DFT-PBE gives trigonal Li2BaTe2 (space group P-3m1) a volume per atom of 31.5 Å3/atom.
r2SCAN+U gives orthorhombic Rb2LiFeMo3O12 (space group Pnma) a magnetic moment per atom of 0.00 Bohr magnetons per atom.
DFT-HSE06 predicts that triclinic Pb(AsF6)F (space group P-1) has a calculated smallest direct gap of 6.07 eV.
DFT-r2SCAN gives cubic RuPdAl2 (space group Fm-3m) a K0 of 200 GPa.
DFT-PBE predicts that RbLaSe2 (space group R-3m) has a density of 4.57 g/cc, a ΔE vs. competing phases of -138 meV atom⁻¹ and an atomization energy per atom of 4.37 eV per atom.
DFT-r2SCAN predicts that FeGaN2 (space group I-42d) has a volume per atom of 11.3 Å3/atom.
DFT-HSE06 predicts that BaHfBr6 (space group P63/m) has a calculated bandgap energy of 4.27 eV.
r2SCAN+U+rVV10 predicts that orthorhombic CsWCl4 (space group Cmcm) has a maximum local magnetic moment of 1.87 μ_B, a magnetisation μ0M of 0.00 T and a ferromagnetic stabilization energy relative to the lowest competing magnetic order of -63 meV per magnetic atom.
DFT-r2SCAN gives Pt2BiSb (space group P-6m2) a K0 of 127 GPa.
PBE with spin-orbit coupling, by independent particles and with the shift to HSE06's gap, at 589 nm gives tetragonal Pb3Pa2O8 (space group I4/mmm) (gap: HSE06, wavelength: 589, thickness: 500) a refractive index at 589 nm including spin-orbit coupling (for photon energies below the direct gap) of 2.63 and a birefringence at 589 nm (if below the direct band gap, with SOC) of 0.098.
DFT-HSE06 predicts that K2NaGaP2 (space group Ibam) has a calculated smallest direct gap of 2.16 eV.
DFT-r2SCAN gives hexagonal TaWB4 (space group P-6m2) a volume per atom of 10.0 Å3/atom.
r2SCAN+rVV10 gives orthorhombic LaNd2Ta3O12 (space group Cmc21) a heat of formation of -3.52 eV per atom.
r2SCAN+rVV10 gives rhombohedral Li2HfI6 (space group R3) a volume per atom of 33.6 Å3/atom.
DFT-r2SCAN predicts that NbNiPt (space group I4mm) has a shear modulus G of 71.1 GPa and a modulus of elasticity in tension of 194 GPa.
r2SCAN+rVV10 gives tetragonal K3NaW2Tc2O12 (space group I-42d) a magnetic moment per atom of 0.00 Bohr magnetons per atom.